{"compound": "tetragonal La4SnO4Cl2", "space_group": "I4/mmm, tetragonal", "method": "r2SCAN+rVV10", "net magnetic moment μ [μB per atom]": 0.00}
{"compound": "tetragonal BaNi2Ge2 (105)", "space_group": "I4/mmm, tetragonal", "system": "spin-unpolarized", "method": "r2SCAN+rVV10", "surface energy [J/m^2]": 0.99}
{"compound": "GaN", "space_group": "Pbca", "system": "C on N's site", "method": "r2SCAN, against HSE06's band edges", "E_A − E_V of the dopant [eV]": 1.01, "min(E_T − E_V, E_C − E_T) for the deepest defect level [eV]": 1.01}
{"compound": "Dy5Lu3Ir2In2", "space_group": "F-43m", "method": "PBEsol", "bulk modulus [GPa]": 75}
{"compound": "rhombohedral Li2MgHf2N4 (0001)", "space_group": "R-3m, rhombohedral", "method": "r²SCAN", "surface energy [J/m^2]": 0.50}
{"compound": "tetragonal K2HgSnS4", "space_group": "I-42m, tetragonal", "system": "Au atom occupying a Hg lattice site (Au_{Hg})", "method": "the study of a defect (r2SCAN+rVV10, along one configuration coordinate)", "room-temperature spectral width of the acceptor emission [eV]": 0.47, "Huang-Rhys factor of the defect": 34.9}
{"compound": "michenerite (BiPdTe)", "method": "RPBE", "remark": "on (100)", "RPBE potential of zero charge U_PZC [V]": -0.44, "C_dl (RPBE) [μF/cm²]": 16.0}
{"compound": "orthorhombic MgSnSe2", "space_group": "Pnma, orthorhombic", "method": "r2SCAN+rVV10", "net magnetic moment μ [μB per atom]": 0.00}
{"compound": "Pb16HgZr15O48", "space_group": "R3", "method": "HSE06", "calculated E_gap with SO coupling [eV]": 2.37, "density [g/cc]": 8.10, "energy relative to the most stable decomposition products [meV/atom]": 74}
{"compound": "tetragonal La2Mo3S12 (001)", "space_group": "P-42_1m, tetragonal", "method": "r²SCAN", "surface energy [J/m^2]": 0.18}
{"compound": "rhombohedral ScInO3", "space_group": "R-3, rhombohedral", "method": "a search for surface states (r2SCAN)", "remark": "may differ on a face or cut of like energy", "surface band gap (semilocal DFT) [eV]": 3.36}
{"compound": "orthorhombic Be2NiAl2GeO8 (110)", "space_group": "Pmc2_1, orthorhombic", "method": "r2SCAN+U", "surface energy [J/m^2]": 1.97}
{"compound": "hexagonal Zr4AlC3 (10-10)", "space_group": "P6_3/mmc, hexagonal", "method": "r²SCAN", "WF [eV]": 3.33}
{"compound": "tetragonal CaIrGe", "space_group": "P4/nmm, tetragonal", "system": "elements: metals", "method": "r²SCAN", "lowest formation energy of an A_B + B_A antisite defect pair [eV]": 3.05}
{"compound": "SrCaLaBiO6", "space_group": "Pc", "system": "(010) surface", "method": "r²SCAN", "surface energy [J/m^2]": 1.07}
{"compound": "8H-SiC", "method": "an optimally tuned hybrid (PBE-based)", "calculated optimally tuned hybrid-functional separation between the lowest direct gap and the fundamental gap [eV]": 1.20, "short-range HFX fraction α_SR (tuned) [%]": 26.1, "⟨r²⟩ − ⟨r⟩² of the Wannier function used for tuning [Å²]": 2.04}
{"compound": "monoclinic Zn2Sn2SbP3", "space_group": "C2, monoclinic", "method": "r2SCAN+rVV10", "ΔH_f [eV per atom]": -0.19}
{"compound": "Zr4NiGe", "space_group": "I422", "system": "(312) surface, no spin", "method": "PBEsol", "surface energy [J/m^2]": 1.95}
{"compound": "CaTa2N2", "space_group": "R-3m", "method": "r²SCAN", "bulk modulus [GPa]": 220}
{"compound": "trigonal Ti2Ir3Al (0001)", "space_group": "P-3m1, trigonal", "method": "r²SCAN", "surface energy [J/m^2]": 1.67}
{"compound": "KTmZrSe4", "space_group": "P2/c", "method": "DD-RSH-CAM", "remark": "4f levels left out", "calculated band-gap energy [eV]": 2.32}
{"compound": "WCo2Be", "space_group": "Fm-3m", "method": "r²SCAN", "net magnetic moment μ [μB per atom]": 0.50}
{"compound": "TlBi3In7SbS18", "space_group": "Pm", "method": "HSE06+D3", "calculated band-gap energy [eV]": 0.77}
{"compound": "orthorhombic La2PdGa", "space_group": "Pmmn, orthorhombic", "method": "r²SCAN", "ΔH_f [eV per atom]": -0.76}